Simulation summary

HSE06 ΔSCF on r2SCAN+rVV10 geometries predicts that a P atom (in PH2; bonded to 2 H, and to C of the surface) of reacted PH3 (split into PH2 (on C) and H (on Si)) on clean 4H-SiC (112̄0) (0.93 nm⁻² coverage) (remark: not checked against measurements; other products may be lower) has a shift in P 2p3/2 core ionisation energy relative to phosphorus attached to 3 H in PH₃ gas of -0.39 eV.

all-electron r2SCAN ΔSCF on r2SCAN+rVV10 geometries gives a P atom (bonded to 2 H and C) of gaseous (tert-butyl)phosphine (PH2(tBu)) (free gas-phase molecule) a shift in P 2p3/2 core ionisation energy relative to phosphorus attached to 3 H in PH₃ gas of -1.04 eV.